compound; symmetry; method; lightness (L*); a* (CIELAB colour); b*; chroma in the CIE L*a*b* colour space
Y4PtAsTe2; P2/m; r²SCAN+rVV10; 61; -3; -9; 9